Calculated properties

Task: estimate the HSE result for tetragonal (P42/nmc) ZrO2 with Sc on 6.25% of the cation sites and Mo on 3.12% of the cation sites (stress-free, one quasi-random Zr29Sc2MoO64 cell) (remark: not checked against measurements).
Answer: shortest lattice parameter of the pseudocubic cell 5.075 Å, length of the middle pseudocubic axis 5.076 Å and long-axis lattice parameter of the pseudocubic cell 5.195 Å